Calculated properties

NH4CaBr3 (Pnma) was studied in r2SCAN+rVV10, where its m_e* along b equals 0.36 mₑ, its m_e*[100] equals 0.40 mₑ and its conduction-band effective mass along c equals 0.41 mₑ.

orthorhombic CuSc2InS4 (Cmcm) was studied in r2SCAN meta-GGA, where its conduction-band effective mass equals 0.73 mₑ.

Within r2SCAN meta-GGA, monoclinic Sr2YAg5S6 (C2/m) is found to have a conduction-band effective mass of 0.48 mₑ.

Within r2SCAN+rVV10, monoclinic Mg(HSeO3)2·4H2O (C2/c) is found to have a hole effective mass along [010] of 31 mₑ, a m_h at 10° to [001] of 36 mₑ and a hole effective mass at 10° from the normal to the bc plane of 49 mₑ.

rhombohedral RbCdAsO4 (R-3) was studied in r2SCAN meta-GGA, where its hole eff. mass (ab plane) equals 5.0 mₑ.

Within r2SCAN meta-GGA, monoclinic ZrTi2NbN4 (P2/m) is found to have an electronic density of states at the Fermi level N(E_F) of 0.42 per eV per atom.

AlTi4S8 (F-43m) was studied in r2SCAN meta-GGA, where its V_zz(Al) equals -0.02 ×10²¹ V/m², its V_zz(Ti) equals 1.90 ×10²¹ V/m², its quadrupole asymmetry parameter for titanium equals 0.02, its absolute value of the nuclear quadrupole coupling constant of titanium equals 11.3 MHz and its highest nuclear quadrupole resonance frequency of titanium equals 2.43 MHz.

monoclinic La2Ru2Ge2C (C2/m) was studied in r2SCAN meta-GGA, where its stiffness coefficient c44 equals 70.5 GPa, its stiffness coefficient c55 equals 31.1 GPa, its stiffness coefficient c66 equals 50.4 GPa, its stiffness coefficient c15 equals 3.0 GPa, its stiffness coefficient c25 equals 8.7 GPa and its stiffness coefficient c35 equals -21.1 GPa.

Within r2SCAN meta-GGA, K2LiInF6 (Fm-3m) is found to have an occupation n_2p per F atom of 5.7 and a barycentre of the filled part of the F 2p band referenced to the valence band edge E_v of -0.93 eV.

Within r2SCAN meta-GGA, orthorhombic ErFeC2 (Amm2) is found to have a N_5d(E_F) of Er in states/(eV·Er atom) of 0.29, a N_3d(E_F) of Fe in states/(eV·Fe atom) of 0.93 and a N_2p(E_F) of C in states/(eV·C atom) of 0.13.

Within r2SCAN meta-GGA, cubic Zr2FeRu (Fm-3m) is found to have a stiffness coefficient c11 of 281 GPa, a stiffness coefficient c12 of 101 GPa and a stiffness coefficient c44 of 53.5 GPa.

Ba2BiAmO6 (C2/m) was studied in r2SCAN shifted to the HSE06 gap, where its static index of refraction (electronic only) equals 2.80, its electronic dielectric constant equals 7.83, its n at 589 nm equals 3.24, its long-wavelength Δn equals 0.142, its optical anisotropy Δn (589 nm) equals 1.821 and its direct absorption edge (α = 1 μm⁻¹) equals 1.59 eV.